{"compound": "AlMgNbO6Sr", "space_group": "F-43m", "method": "SevenNet-0 (machine-learned potential)", "remark": "doubtful: the cell and its end members may not have kept one structure", "mixing enthalpy with respect to Fm-3m Sr2AlNbO6 and Fm-3m Mg2AlNbO6 [meV/atom]": 2.145}